Simulation summary

compound & system & method & remark & absolute vacuum-level difference between the two surfaces [eV] \\
\hline
unsupported (001) thin film of β-phase (C2/m) Ga$_{2}$O$_{3}$ with a thickness of 6 cation layers & indexing cell 12.2 × 3.0 × 5.8 Å, surface cell 2×1, H$_{2}$O coverage per face: 5 per 37 Å² & r2SCAN on r2SCAN+rVV10 geometries & not checked against measurements; some molecules are loosely bound and turn easily; sensitive to the arrangement of H & 0.00 \\